According to MACE-MPA-0 (machine-learned potential), the Cd3Zn2SeTe4 (010) surface in Imm2, no. 44 (film 8.8 angstroms in thickness) has a surface energy of 0.2 J/m2.

According to SevenNet-l3i5 (machine-learned potential), TiCu2 in Cmcm, no. 63 has a volume of 13 Å³/atom.